First-principles data

atomic C on the Nb(110) surface, 1.6 C atoms/nm², most stable site | rev-vdW-DF2 | vibrational frequency of C in the fixed host (lowest of three modes): 302 cm⁻¹ | vibrational frequency of C in the fixed host (middle of three modes): 503 cm⁻¹ | vibrational frequency of C in the fixed host (highest of three modes): 743 cm⁻¹